Relaxed structures from a DFT study of the etch step *Ga + *OH + HF(g) + NH3(g) → *Ga-F + H2O(g) + NH3(g) (HF turning OH into H2O, with NH3 as the proton's relay) on GaAs(110), with one OH on each top Ga and one H on each top As

They can include metastable forms and reference structures, such as a clean host or a free molecule. Learned potentials proposed many of the starting structures, and made any amorphous part.

A slab (As30FGa30H28NO12), relaxed in r2SCAN+rVV10 with the first 42 atoms held:
102
Lattice="11.9803 0 0 0 11.2952 0 0 0 27.5" pbc="T T F"
H 0.693 4.458 6.005
H 4.683 4.457 6.003
H 8.671 4.458 6
H 0.688 10.106 6.002
H 4.677 10.106 6
H 8.676 10.107 6.001
O 3.862 4.509 6.504
O 7.853 4.507 6.505
O 11.853 4.505 6.507
O 3.858 10.156 6.504
O 7.857 10.155 6.505
O 11.848 10.156 6.504
H 2.028 2.266 6.864
H 6.022 2.264 6.863
H 10.014 2.266 6.864
H 2.027 7.912 6.863
H 6.022 7.912 6.863
H 10.016 7.911 6.863
Ga 0.007 5.607 7.942
Ga 4 5.609 7.94
Ga 7.993 5.608 7.94
Ga 0.006 11.257 7.94
Ga 3.999 11.257 7.94
Ga 7.994 11.256 7.94
As 2.003 1.36 8.065
As 5.997 1.359 8.065
As 9.991 1.36 8.066
As 2.004 7.007 8.065
As 5.997 7.007 8.065
As 9.991 7.006 8.065
Ga 1.995 2.848 10.015
Ga 5.989 2.847 10.014
Ga 9.982 2.848 10.015
As 0 4.254 9.992
As 3.993 4.253 9.988
As 7.986 4.253 9.988
Ga 1.995 8.495 10.015
Ga 5.989 8.495 10.014
Ga 9.983 8.493 10.014
As -0.001 9.901 9.988
As 3.993 9.901 9.988
As 7.987 9.9 9.988
As 1.996 1.393 11.944
Ga 7.987 0.004 11.986
As 5.985 1.406 11.997
As 9.989 1.407 11.999
Ga 7.983 5.643 12.002
Ga 4.007 5.67 11.981
Ga 11.964 5.674 11.981
As 1.996 7.068 12.005
As 5.997 7.076 11.992
As 9.972 7.075 11.993
Ga 0.001 11.272 12.018
Ga 3.992 11.273 12.016
Ga 1.994 2.929 13.81
Ga 5.988 2.823 13.986
Ga 9.977 2.839 13.977
As 7.979 4.246 14.01
As 4.015 4.266 13.969
As 11.957 4.273 13.969
Ga 2.003 8.43 14.04
Ga 5.987 8.494 13.981
Ga 9.989 8.492 13.984
As 7.987 9.889 13.977
As 0.018 9.88 14.056
As 3.977 9.884 14.05
As 1.989 1.493 15.709
As 5.979 1.334 15.948
As 9.964 1.345 15.933
As 5.998 7.022 15.925
As 9.991 7.004 15.926
Ga 3.908 0.036 16.043
Ga 0.053 0.058 16.036
As 2.027 6.886 15.997
Ga 7.975 11.208 16.02
Ga 4.083 5.521 16.085
Ga 7.986 5.618 16.057
Ga 11.953 5.553 16.066
H 1.992 2.468 16.845
H 5.984 2.255 17.137
H 9.926 2.266 17.123
H 5.998 7.934 17.121
H 9.975 7.918 17.122
H 2.023 7.803 17.193
O 8.011 9.955 17.332
O 11.808 4.403 17.488
O 4.557 4.495 17.493
O 8.122 4.541 17.511
O 3.509 10.331 17.514
H 1.267 10.32 17.716
O 0.333 10.585 17.663
H 4.003 3.75 17.767
H 10.914 4.467 17.848
H 7.252 4.386 17.899
H 8.118 10.32 18.216
H 3.628 10.903 18.284
H 0.603 2.769 18.64
F 3.454 1.931 18.666
H 0.629 1.114 18.792
H 2.425 1.963 18.908
N 1.034 1.988 19.139
H 0.804 2.076 20.122

A slab (As30FGa30H28NO12), relaxed in r2SCAN+rVV10 with the first 42 atoms held:
102
Lattice="11.9803 0 0 0 11.2952 0 0 0 27.5" pbc="T T F"
H 0.693 4.458 6.005
H 4.683 4.457 6.003
H 8.671 4.458 6
H 0.688 10.106 6.002
H 4.677 10.106 6
H 8.676 10.107 6.001
O 3.862 4.509 6.504
O 7.853 4.507 6.505
O 11.853 4.505 6.507
O 3.858 10.156 6.504
O 7.857 10.155 6.505
O 11.848 10.156 6.504
H 2.028 2.266 6.864
H 6.022 2.264 6.863
H 10.014 2.266 6.864
H 2.027 7.912 6.863
H 6.022 7.912 6.863
H 10.016 7.911 6.863
Ga 0.007 5.607 7.942
Ga 4 5.609 7.94
Ga 7.993 5.608 7.94
Ga 0.006 11.257 7.94
Ga 3.999 11.257 7.94
Ga 7.994 11.256 7.94
As 2.003 1.36 8.065
As 5.997 1.359 8.065
As 9.991 1.36 8.066
As 2.004 7.007 8.065
As 5.997 7.007 8.065
As 9.991 7.006 8.065
Ga 1.995 2.848 10.015
Ga 5.989 2.847 10.014
Ga 9.982 2.848 10.015
As 0 4.254 9.992
As 3.993 4.253 9.988
As 7.986 4.253 9.988
Ga 1.995 8.495 10.015
Ga 5.989 8.495 10.014
Ga 9.983 8.493 10.014
As -0.001 9.901 9.988
As 3.993 9.901 9.988
As 7.987 9.9 9.988
Ga 0.002 0.016 11.981
Ga 7.981 0.003 11.993
As 2.003 1.417 12
As 5.988 1.421 11.989
As 9.98 1.415 11.994
Ga -0.001 5.632 12.014
Ga 3.987 5.653 11.988
Ga 7.99 5.653 11.989
As 1.991 7.059 11.982
As 5.99 7.062 11.994
As 9.987 7.062 11.99
Ga 3.997 11.292 12
Ga 5.985 2.887 13.941
Ga 1.999 8.493 13.95
Ga 9.98 8.52 13.947
Ga 2.007 2.812 14.009
Ga 9.972 2.826 13.987
As 0.001 4.22 14.026
As 3.977 4.262 13.993
As 7.997 4.26 13.991
Ga 5.996 8.47 13.99
As 0.005 9.901 13.967
As 4.002 9.891 14.007
As 7.974 9.911 14.006
As 9.973 1.329 15.944
As 5.967 1.444 15.895
As 1.988 7.026 15.89
As 6.004 6.95 15.927
As 10.006 7.04 15.877
Ga 7.913 0.006 16.039
As 2.01 1.304 15.972
Ga 0.008 5.613 16.044
Ga 8.043 5.602 16.048
Ga 11.974 11.21 16.019
Ga 3.959 5.586 16.055
Ga 4.049 11.24 16.064
H 10.008 2.246 17.137
H 5.971 2.346 17.099
H 6.043 7.889 17.106
H 10.049 7.938 17.086
H 1.913 7.974 17.052
H 2.003 2.234 17.156
O 3.909 4.439 17.444
O 11.901 9.981 17.363
O 8.158 4.518 17.493
O 11.858 4.551 17.505
O 4.301 10.13 17.502
O 7.51 10.274 17.495
H 5.244 10.162 17.726
H 9.061 4.506 17.831
H 8.26 9.78 17.842
H 3.26 4.754 18.093
H 0.464 4.889 18.196
H 0.117 10.358 18.225
H 3.788 8.502 18.552
F 2.062 5.954 18.951
H 2.751 6.747 19.055
H 4.65 7.245 19.168
N 3.755 7.722 19.22
H 3.692 8.129 20.147

A slab (As30FGa30H28NO12), relaxed in r2SCAN+rVV10 with the first 42 atoms held:
102
Lattice="11.9803 0 0 0 11.2952 0 0 0 27.5" pbc="T T F"
H 0.693 4.458 6.005
H 4.683 4.457 6.003
H 8.671 4.458 6
H 0.688 10.106 6.002
H 4.677 10.106 6
H 8.676 10.107 6.001
O 3.862 4.509 6.504
O 7.853 4.507 6.505
O 11.853 4.505 6.507
O 3.858 10.156 6.504
O 7.857 10.155 6.505
O 11.848 10.156 6.504
H 2.028 2.266 6.864
H 6.022 2.264 6.863
H 10.014 2.266 6.864
H 2.027 7.912 6.863
H 6.022 7.912 6.863
H 10.016 7.911 6.863
Ga 0.007 5.607 7.942
Ga 4 5.609 7.94
Ga 7.993 5.608 7.94
Ga 0.006 11.257 7.94
Ga 3.999 11.257 7.94
Ga 7.994 11.256 7.94
As 2.003 1.36 8.065
As 5.997 1.359 8.065
As 9.991 1.36 8.066
As 2.004 7.007 8.065
As 5.997 7.007 8.065
As 9.991 7.006 8.065
Ga 1.995 2.848 10.015
Ga 5.989 2.847 10.014
Ga 9.982 2.848 10.015
As 0 4.254 9.992
As 3.993 4.253 9.988
As 7.986 4.253 9.988
Ga 1.995 8.495 10.015
Ga 5.989 8.495 10.014
Ga 9.983 8.493 10.014
As -0.001 9.901 9.988
As 3.993 9.901 9.988
As 7.987 9.9 9.988
Ga 4.002 0.005 11.986
Ga 11.967 0.005 11.993
As 1.995 1.407 11.982
As 5.996 1.413 11.982
As 9.975 1.414 11.998
Ga -0.001 5.643 12.005
Ga 3.992 5.657 11.994
Ga 7.99 5.662 11.98
As 1.993 7.07 11.99
As 5.988 7.068 12.001
As 9.988 7.065 11.996
Ga 7.984 11.278 12.007
Ga 5.994 2.867 13.937
Ga 2.007 8.554 13.928
Ga 2.001 2.839 13.952
Ga 9.991 2.838 13.984
As 7.998 4.247 13.96
As 0.007 4.252 14.016
As 3.989 4.253 13.995
Ga 5.967 8.458 14.015
Ga 9.978 8.46 14.001
As 4.012 9.929 14
As 7.976 9.867 14.017
As 11.957 9.899 14.003
As 2.007 1.356 15.893
As 6.021 1.426 15.889
As 9.977 1.358 15.949
As 1.997 7.086 15.851
Ga 4.05 0.023 16.041
Ga 7.976 5.542 16.018
As 5.954 6.925 15.963
As 9.985 6.951 15.951
Ga 0.001 11.275 16.032
Ga 7.965 11.262 16.029
Ga 0.061 5.611 16.079
Ga 3.893 5.569 16.074
H 1.962 2.297 17.061
H 6.046 2.319 17.096
H 9.971 2.284 17.135
H 9.95 7.878 17.139
H 2.068 7.961 17.079
H 6.009 7.833 17.163
O 7.983 4.267 17.31
O 7.692 10.128 17.432
O 0.26 4.564 17.531
O 3.308 4.664 17.52
H 0.422 9.507 17.549
O 4.165 10.16 17.456
O 0.003 10.37 17.619
H 1.209 4.535 17.742
H 5.092 10.078 17.718
H 3.732 3.842 17.818
H 8.122 4.608 18.198
H 8.299 10.278 18.163
F 3.937 2.171 18.549
H 3.264 1.426 18.91
H 3.072 10.852 18.89
H 1.574 0.223 18.956
N 2.525 0.319 19.308
H 2.502 0.203 20.313

A slab (As30FGa30H23O11), relaxed in r2SCAN+rVV10 with the first 42 atoms held:
95
Lattice="11.9803 0 0 0 11.2952 0 0 0 27.5" pbc="T T F"
H 0.693 4.458 6.005
H 4.683 4.457 6.003
H 8.671 4.458 6
H 0.688 10.106 6.002
H 4.677 10.106 6
H 8.676 10.107 6.001
O 3.862 4.509 6.504
O 7.853 4.507 6.505
O 11.853 4.505 6.507
O 3.858 10.156 6.504
O 7.857 10.155 6.505
O 11.848 10.156 6.504
H 2.028 2.266 6.864
H 6.022 2.264 6.863
H 10.014 2.266 6.864
H 2.027 7.912 6.863
H 6.022 7.912 6.863
H 10.016 7.911 6.863
Ga 0.007 5.607 7.942
Ga 4 5.609 7.94
Ga 7.993 5.608 7.94
Ga 0.006 11.257 7.94
Ga 3.999 11.257 7.94
Ga 7.994 11.256 7.94
As 2.003 1.36 8.065
As 5.997 1.359 8.065
As 9.991 1.36 8.066
As 2.004 7.007 8.065
As 5.997 7.007 8.065
As 9.991 7.006 8.065
Ga 1.995 2.848 10.015
Ga 5.989 2.847 10.014
Ga 9.982 2.848 10.015
As 0 4.254 9.992
As 3.993 4.253 9.988
As 7.986 4.253 9.988
Ga 1.995 8.495 10.015
Ga 5.989 8.495 10.014
Ga 9.983 8.493 10.014
As -0.001 9.901 9.988
As 3.993 9.901 9.988
As 7.987 9.9 9.988
Ga 3.994 0.008 11.986
Ga 7.985 0.004 11.988
Ga 11.978 0.002 11.995
As 1.995 1.418 11.995
As 5.991 1.42 11.999
As 9.982 1.419 11.995
Ga 3.997 5.645 11.995
Ga 7.984 5.643 11.997
Ga 11.976 5.655 11.99
As 1.997 7.06 11.992
As 5.991 7.061 11.991
As 9.98 7.064 11.994
Ga 5.993 2.827 14
Ga 1.994 2.869 13.96
Ga 9.981 2.855 13.972
As 4.004 4.251 14.002
As 7.981 4.254 14.009
As 11.975 4.265 13.994
Ga 1.985 8.491 13.971
Ga 5.995 8.484 13.974
Ga 9.982 8.492 13.977
As 3.993 9.883 13.973
As 7.986 9.896 13.983
As 11.977 9.906 14.004
As 1.994 1.392 15.91
As 9.995 1.369 15.919
As 2.007 7.007 15.92
As 5.999 7.018 15.936
As 9.994 7.016 15.932
As 6.012 1.316 15.951
Ga 0.006 5.613 16.048
Ga 4.007 5.611 16.046
Ga 8.033 11.217 16.039
Ga 3.972 11.275 15.974
Ga 7.998 5.619 16.056
Ga 0.011 11.269 16.054
H 5.995 2.226 17.15
H 2.055 2.286 17.118
H 10.001 2.273 17.121
H 2.028 7.916 17.119
H 6.003 7.94 17.125
H 10.004 7.937 17.121
O 8.07 9.997 17.375
F 3.775 10.164 17.357
O 3.864 4.493 17.468
O 7.863 4.492 17.471
O 11.866 4.487 17.465
O 11.895 10.181 17.5
H 0.689 4.478 17.996
H 4.661 4.476 18.008
H 8.657 4.487 18.015
H 0.742 10.151 17.992
H 8.707 10.214 18.063
